First-principles data

When the titanium monosilicide(100) surface (Cmmm, no. 65) (t<sub>film</sub> = 5.4 Å) is calculated with PBE, the density of states within about 0.2 eV of the Fermi level is 0.875 states/eV per atom. When CaCuP (P6<sub>3</sub>/mmc, no. 194) is calculated with PBE (remark: doubtful), the density of states within about 0.2 eV of the Fermi level is 0.083 states/eV per atom. When the K<sub>2</sub>HgAs(10-10) surface (P6<sub>3</sub>/mmc, no. 194) (t<sub>film</sub> = 13.5 Å) is calculated with PBE (remark: doubtful), the density of states within about 0.2 eV of the Fermi level is 0.214 states/eV per atom. We ran PBE on HfSeTe (P3m1, no. 156) and found that its density of states within about 0.2 eV of the Fermi level is 0.175 states/eV per atom and its mean Fermi velocity is 3.960 10⁵ m/s. When ordered Sc<sub>2</sub>In<sub>0.5</sub>Ga<sub>0.5</sub> (P-6m2, no. 187) is calculated with PBEsol, the density of states within about 0.2 eV of the Fermi level is 1.335 states/eV per atom. When the calcium magnesium silicide(11-20) surface (P-6m2, no. 187) (t<sub>film</sub> = 4.6 Å) is calculated with vdW-DF-C09, the density of states within about 0.2 eV of the Fermi level is 0.584 states/eV per atom. We ran r2SCAN on the (001) surface of rutile MoO2 (P42/mnm) (4.0 Å film) and found that its density of states within about 0.2 eV of the Fermi level is 0.260 states/eV per atom. We ran LDA on a (001) film of Cr (about 10 Å thick) (remark: doubtful) and found that its density of states within about 0.2 eV of the Fermi level is 1.294 states/eV per atom. We ran r2SCAN on the Sc<sub>2</sub>Ni<sub>2</sub>Sn(100) surface (P4/mbm, no. 127) (t<sub>film</sub> = 7.0 Å) and found that its density of states within about 0.2 eV of the Fermi level is 0.635 states/eV per atom. When the PtNiSi<sub>2</sub>(110) surface (P4mm, no. 99) (t<sub>film</sub> = 9.2 Å) is calculated with PBEsol, the density of states within about 0.2 eV of the Fermi level is 0.230 states/eV per atom. We ran r2SCAN on the Cu<sub>3</sub>Sn(0001) surface (P6<sub>3</sub>/mmc, no. 194) (t<sub>film</sub> = 6.4 Å) and found that its density of states within about 0.2 eV of the Fermi level is 0.385 states/eV per atom. When the Ni<sub>2</sub>TlS<sub>2</sub>(100) surface (I4/mmm, no. 139) (t<sub>film</sub> = 3.7 Å) is calculated with LDA, the density of states within about 0.2 eV of the Fermi level is 0.636 states/eV per atom. We ran PBE on the (001) surface of CoPtGeSi (P21) (11.0 Å film) and found that its density of states within about 0.2 eV of the Fermi level is 0.439 states/eV per atom. When the Fe<sub>3</sub>Sn(110) surface (Fm-3m, no. 225) (t<sub>film</sub> = 6.3 Å) is calculated with LDA, the density of states within about 0.2 eV of the Fermi level is 1.042 states/eV per atom, the spin polarisation near the Fermi level is -45.07 % and the largest spin moment on one atom is 2.520 μB. When the rutile ruthenium oxide(100) surface (t<sub>film</sub> = 8.9 Å) is calculated with PBE, the density of states within about 0.2 eV of the Fermi level is 0.556 states/eV per atom. We ran WC on the Ni<sub>2</sub>Cu<sub>5</sub>(001) surface (C2/m, no. 12) (t<sub>film</sub> = 14.9 Å) and found that its density of states within about 0.2 eV of the Fermi level is 0.643 states/eV per atom.